DFT results

At the HSE06 hybrid DFT level, ordered CdTe0.5S0.5 (space group P-4m2, tetragonal) shows a calculated smallest valence-to-conduction band separation at the same k-point of 1.34 eV.
According to r2SCAN+D4, ordered GeSe0.25S0.75 (space group P-1, triclinic) has a compression modulus of 27 GPa.